With rev-vdW-DF2, we obtain for cubic titanous fluoride (TiF3) (space group Pm-3m) (remark: open d shells are described poorly without a U) a shortest F-F distance of 2.776 Å and a shortest F-Ti distance of 1.963 Å.

Calculations on PtF4 (space group Fdd2) with rev-vdW-DF2 (remark: has imaginary modes) yield a shortest F-F distance of 2.760 Å and a shortest F-Pt distance of 1.892 Å.